Formula & Symmetry & Case & Theory & Result & expt. \\
\hline
Co4MnSc & F-43m, #216 & - & MACE-MPA-0 (machine-learned potential) & formation energy -0.18 eV per atom & - \\
ditin trioxide (Sn2O3) & P21/c, #14 & - & r2SCAN+rVV10 & calculated energy band gap 1.54 eV & - \\
AuSrSi & P63/mmc, #194 & - & TM & formation energy -0.57 eV per atom & - \\
zirconium(IV) oxide (ZrO2) & P42/nmc, #137 & +3% shear strain between [100] and [001] & HSE06+BSE & index of refraction at 589 nm (excitons included) 2.335 & ZrO2 (tetragonal, P42/nmc): refractive index = 2.05 (film, visible region, approximate) \\